compound & space group & system & method & Bader charge of Sn (on the site nearest the fault plane) [e] & distance from Sn to its nearest atom (on the site nearest the fault plane) [Å] & Bader charge of Sn (far from the fault) [e] & distance from Sn to its nearest atom (far from the fault) [Å] \\
\hline
aluminum nitride & #186 & Sn solute atom at an Al lattice site near the I2 SF on (0001), defect charge of +1 & r2SCAN meta-GGA & 2.00 & 2.036 & 2.06 & 2.029 \\